Calculated properties

| Compound | Space group | Case | Method | Remark | Result |
|---|---|---|---|---|---|
| Au₃CuIn₂Sn₆ (101̄0) | P3̄m1 | 11.4 Å thick layer | r²SCAN | - | density of states within about 0.2 eV of the Fermi level 0.385 states/eV per atom |
| Zr2AuAg | P4mm | neutral C interstitial, 32-atom cell, from the pure elements | vdW-DF3-opt1 | doubtful: it includes the strain energy of another functional's geometry | formation energy 0.52 eV |
| Au₄Ag (110) | C2/m | 10.3 Å thick layer | r²SCAN | - | computed band gap 0.00 eV |
| ScZr₂Zn₆ (101̄0) | P6/mmm | 19.2 Å thick layer | r2SCAN+rVV10 | - | density of states within about 0.2 eV of the Fermi level 0.819 states/eV per atom |
| Be3SeS2 | C2/m | - | r2SCAN+D3(BJ) | doubtful | electron effective mass 0.52 electron masses |
| YScCS | R3m | - | r2SCAN+D3(BJ)-ATM | - | formation energy -1.62 eV per atom |
| SrCaNi₃ (112̄0) | P3m1 | 8.0 Å thick layer | PBEsol | - | work function 3.12 eV |
| ordered Zr₀.₂₅Ti₀.₇₅Fe | P4/mmm | neutral interstitial hydrogen (Hᵢ), 32-site supercell | PBEsol | - | largest shift of a host atom 0.107 Å |
| La₂TiRh₄Si₃ | C222 | lead-for-silicon substitution (PbSi) (4-fold site), 1 of 9 replaced | HSE06 | - | density of states within about 0.4 eV of the Fermi level 0.465 states/eV per atom |
| Mg2Cr2O7 | - | (110) film, about 15 Å thick (on the ordered crystal's own axes), with Se for the outermost O | HISS | doubtful | electron affinity 4.65 eV |
| CdHg3ZnSe5 | Imm2 | (010) surface, 8.5 Å film | LDA | doubtful: it includes the strain energy of another functional's geometry | surface energy 0.35 J/m² |
| ZrWMo₂S₈ | P6̄m2 | iron-for-molybdenum substitution (FeMo), 1 of 6 replaced | PBEsol+DMFT | - | largest lasting moment of a d shell in the paramagnet 0.815 μB; largest instantaneous moment of a d shell 1.863 μB |
| langasite Ba₃Fe₃Si₂TaO₁₄ | - | neutral silicon self-interstitial (Siᵢ), 46-site supercell | r2SCAN+rVV10 | not the ground state | net spin moment of the cell 26 μB; largest spin moment on one atom 3.642 μB |
| BaMnCoP2 | I-4m2 | (100) surface, 3.8 Å film | HSE06 | - | magnetic moment 1.20 μB per atom |
| La₃Al₂ | P4/mbm | calcium-for-lanthanum substitution (CaLa) (6-fold site), 1 of 18 replaced | SCAN+rVV10 | - | density of states within about 0.4 eV of the Fermi level 1.111 states/eV per atom |
| ordered MgS₀.₅Te₀.₅ (110) | I4̄2d | 6.4 Å thick layer | HISS | - | ionization energy 6.44 eV |
| La₂MnIr₃Si₄ | P4̄m2 | - | MS1 | - | density of states within about 0.4 eV of the Fermi level 0.615 states/eV per atom; spin polarisation near the Fermi level -0.98 %; largest spin moment on one atom 3.330 μB |
| ordered Cd₀.₆Hg₀.₄S₀.₈Se₀.₂ (100) | I4̄m2 | 4.2 Å thick layer | HSE06 | - | ionization energy 6.02 eV |
| MgMnSi | P4/nmm | - | r²SCAN | doubtful | formation energy -0.24 eV per atom |
| Pd2AuBi4 | R-3m | (10-11) surface, 7.8 Å film | mBEEF | - | work function 4.34 eV |
| YLuSc₂O₆ | R3 | neutral scandium self-interstitial (Scᵢ), 40-site supercell | r²SCAN | - | largest shift of a host atom 0.512 Å |
| MoGe₂ (0001) | P6₂22 | 13.5 Å thick layer | LAK | doubtful: it includes the strain energy of another functional's geometry | surface energy 1.25 J/m² |
| Au3Ag2 | P4/m | - | PET-OMAD-S (machine-learned potential) | - | bulk modulus 137 GPa |
| Mg₄SnSb (101) | P4/mmm | 3.9 Å thick layer | r²SCAN | - | mean distance to the nearest neighbour 2.855 Å; distance between the film's outermost nuclei 1.847 Å; shortest distance between two atoms 2.825 Å |
| tetragonal ZnV₂O₄ | - | ruthenium-for-vanadium substitution (Ru(V)), 1 of 8 replaced | PBEsol | - | lattice constant a 5.857 Å; lattice constant c 8.371 Å; mean distance from the doped site to its 6 nearest neighbours 2.069 Å; change in volume per atom 0.500 % |
| Mn3Fe3Ni | R3m | neutral Mn-on-Ni antisite, 28-atom cell | BEEF-vdW | doubtful | largest spin moment on one atom 3.017 μB |
| Ba₈Pt₃Pd₂ | C2/m | neutral palladium vacancy defect (VPd), 26-site supercell | r²SCAN | - | density of states within about 0.4 eV of the Fermi level 0.549 states/eV per atom |
| K₂SiAs₂ | Ibam | selenium-for-arsenic substitution (SeAs), 1 of 12 replaced | r²SCAN | - | computed widest gap near the Fermi level 0.601 eV; computed gap between filled and empty levels 0.536 eV |
| La3CoGa3Ge2 | P31m | neutral Ge vacancy, 27-atom cell | HSE06 | - | density of states within about 0.4 eV of the Fermi level 0.377 states/eV per atom; spin polarisation near the Fermi level 6.62 %; net spin moment of the cell 4.171 μB; largest spin moment on one atom 1.722 μB |
| SbVS₄ | C2/m | isolated sheet, 1L nanosheet | HSE06+D3(BJ) | - | largest spin moment on one atom 1.774 μB |
| α-Ti | P63/mmc | Al substituting for Ti, 1 in 36 | PBEsol | - | substitution energy -0.94 eV |
| In3GaPSb3 | P1 | Sn substituting for P, 1 in 4 | r2SCAN+D3(BJ) | - | computed gap between filled and empty levels 0.000 eV |